{"formula": "ABW-type LiZnPO4·H2O", "xc": "r2SCAN", "magnitude of e²qQ/h at the Zn site [MHz]": 7.04, "max. NQR freq. (Zn) [MHz]": 2.06, "main component Vzz of the EFG tensor at P [×10²¹ V/m²]": -0.75, "asymmetry parameter of the electric field gradient at P": 0.71}
{"formula": "ScZr2Co9", "sg": "R-3m", "xc": "r2SCAN", "magnitude of e²qQ/h at the Zr site [MHz]": 10.7, "max. NQR freq. (Zr) [MHz]": 3.22}
{"formula": "Cs2MgZn3F12", "sg": "R-3m", "xc": "r2SCAN", "magnitude of e²qQ/h at the Mg site [MHz]": 1.64, "max. NQR freq. (Mg) [MHz]": 0.493, "main component Vzz of the EFG tensor at Zn [×10²¹ V/m²]": -0.67, "asymmetry parameter of the electric field gradient at Zn": 0.28, "magnitude of e²qQ/h at the Zn site [MHz]": 1.97, "max. NQR freq. (Zn) [MHz]": 0.583}
{"formula": "SrIrPdGaSn", "sg": "P4/nmm", "xc": "r2SCAN", "magnitude of e²qQ/h at the Pd site [MHz]": 131, "max. NQR freq. (Pd) [MHz]": 39.2, "main component Vzz of the EFG tensor at Ga [×10²¹ V/m²]": -6.81, "asymmetry parameter of the electric field gradient at Ga": 0.00, "magnitude of e²qQ/h at the Ga site [MHz]": 28.2, "max. NQR freq. (Ga) [MHz]": 14.1}
{"formula": "CaNi(SO4)2", "sg": "C2/m", "xc": "r2SCAN+U", "magnitude of e²qQ/h at the Ni site [MHz]": 11.6, "max. NQR freq. (Ni) [MHz]": 5.81, "main component Vzz of the EFG tensor at S [×10²¹ V/m²]": 0.81, "asymmetry parameter of the electric field gradient at S": 1, "magnitude of e²qQ/h at the S site [MHz]": 1.36, "max. NQR freq. (S) [MHz]": 0.787}
{"formula": "V4CrGa4", "sg": "I4/mmm", "xc": "r2SCAN", "magnitude of e²qQ/h at the Cr site [MHz]": 10.8, "max. NQR freq. (Cr) [MHz]": 5.40, "main component Vzz of the EFG tensor at Ga [×10²¹ V/m²]": -4.63, "asymmetry parameter of the electric field gradient at Ga": 0.72, "magnitude of e²qQ/h at the Ga site [MHz]": 19.2, "max. NQR freq. (Ga) [MHz]": 10.4}
{"formula": "NbCrP", "sg": "Pnma", "xc": "r2SCAN", "magnitude of e²qQ/h at the Cr site [MHz]": 6.16, "max. NQR freq. (Cr) [MHz]": 3.09, "main component Vzz of the EFG tensor at P [×10²¹ V/m²]": 1.67, "asymmetry parameter of the electric field gradient at P": 0.48}
{"formula": "La2BiSb4", "sg": "P-4m2", "xc": "r2SCAN+rVV10", "magnitude of e²qQ/h at the Bi site [MHz]": 171, "max. NQR freq. (Bi) [MHz]": 28.5}
{"formula": "Hf2Ni2Sn", "sg": "Cmmm", "xc": "r2SCAN", "magnitude of e²qQ/h at the Ni site [MHz]": 28.1, "max. NQR freq. (Ni) [MHz]": 14.6, "main component Vzz of the EFG tensor at Sn [×10²¹ V/m²]": -16.3, "asymmetry parameter of the electric field gradient at Sn": 0.80}
{"formula": "Na2Ti2Bi2O", "sg": "I4/mmm", "xc": "r2SCAN", "magnitude of e²qQ/h at the Ti site [MHz]": 27.3, "max. NQR freq. (Ti) [MHz]": 5.81, "main component Vzz of the EFG tensor at Bi [×10²¹ V/m²]": -11.6, "asymmetry parameter of the electric field gradient at Bi": 0.02, "magnitude of e²qQ/h at the Bi site [MHz]": 118, "max. NQR freq. (Bi) [MHz]": 19.7}
{"formula": "Sc2CuAl3", "sg": "P6_3/mmc", "xc": "r2SCAN", "magnitude of e²qQ/h at the Cu site [MHz]": 8.00, "max. NQR freq. (Cu) [MHz]": 4.00, "main component Vzz of the EFG tensor at Al [×10²¹ V/m²]": 0.94, "asymmetry parameter of the electric field gradient at Al": 0.39, "magnitude of e²qQ/h at the Al site [MHz]": 3.33, "max. NQR freq. (Al) [MHz]": 0.971}
{"formula": "Nb3Mo3Al2", "sg": "R32", "xc": "r2SCAN", "magnitude of e²qQ/h at the Mo site [MHz]": 7.81, "max. NQR freq. (Mo) [MHz]": 2.34, "main component Vzz of the EFG tensor at Al [×10²¹ V/m²]": 0.07, "asymmetry parameter of the electric field gradient at Al": 0.00, "magnitude of e²qQ/h at the Al site [MHz]": 0.237, "max. NQR freq. (Al) [MHz]": 0.071}
{"formula": "MgBeS2", "sg": "P-4m2", "xc": "r2SCAN", "magnitude of e²qQ/h at the Be site [MHz]": 0.174, "max. NQR freq. (Be) [MHz]": 0.087, "main component Vzz of the EFG tensor at S [×10²¹ V/m²]": -5.27, "asymmetry parameter of the electric field gradient at S": 0.69, "magnitude of e²qQ/h at the S site [MHz]": 8.84, "max. NQR freq. (S) [MHz]": 4.75}
{"formula": "YZrCu2Ga2", "sg": "P-6m2", "xc": "r2SCAN", "magnitude of e²qQ/h at the Ga site [MHz]": 40.6, "max. NQR freq. (Ga) [MHz]": 20.3}
{"formula": "YRhIn", "sg": "Pnma", "xc": "r2SCAN", "magnitude of e²qQ/h at the In site [MHz]": 190, "max. NQR freq. (In) [MHz]": 31.5}
{"formula": "BaPd2In", "sg": "Pmmn", "xc": "r2SCAN", "magnitude of e²qQ/h at the Pd site [MHz]": 148, "max. NQR freq. (Pd) [MHz]": 44.1, "main component Vzz of the EFG tensor at In [×10²¹ V/m²]": 13.9, "asymmetry parameter of the electric field gradient at In": 0.27, "magnitude of e²qQ/h at the In site [MHz]": 259, "max. NQR freq. (In) [MHz]": 42.9}
{"formula": "Tl2CdI2F2", "sg": "I4/mmm", "xc": "r2SCAN+rVV10", "magnitude of e²qQ/h at the I site [MHz]": 377, "max. NQR freq. (I) [MHz]": 113, "main component Vzz of the EFG tensor at F [×10²¹ V/m²]": 7.05, "asymmetry parameter of the electric field gradient at F": 0.28}
{"formula": "Cs2AuBrF8", "sg": "Immm", "xc": "r2SCAN", "magnitude of e²qQ/h at the Br site [MHz]": 1182, "max. NQR freq. (Br) [MHz]": 591}
{"formula": "Ba3GaO4F", "sg": "I4/mcm", "xc": "r2SCAN", "magnitude of e²qQ/h at the O site [MHz]": 2.95, "max. NQR freq. (O) [MHz]": 0.841, "main component Vzz of the EFG tensor at F [×10²¹ V/m²]": 1.23, "asymmetry parameter of the electric field gradient at F": 0.00}
{"formula": "CaIrAl2", "sg": "Pnma", "xc": "r2SCAN", "magnitude of e²qQ/h at the Al site [MHz]": 16.1, "max. NQR freq. (Al) [MHz]": 4.53}
{"formula": "beta-molybdenum monoboride", "sg": "Cmcm", "xc": "r2SCAN", "magnitude of e²qQ/h at the B site [MHz]": 0.181, "max. NQR freq. (B) [MHz]": 0.093}
{"formula": "VCrPd6", "sg": "P4/mmm", "xc": "r2SCAN", "magnitude of e²qQ/h at the Cr site [MHz]": 3.51, "max. NQR freq. (Cr) [MHz]": 1.76}
{"formula": "NaLaSn2Se4", "sg": "P2/m", "xc": "r2SCAN+rVV10", "magnitude of e²qQ/h at the La site [MHz]": 23.1, "max. NQR freq. (La) [MHz]": 4.91}
{"formula": "LaAl3(BO3)4", "sg": "R32", "xc": "r2SCAN", "magnitude of e²qQ/h at the Al site [MHz]": 1.56, "max. NQR freq. (Al) [MHz]": 0.463}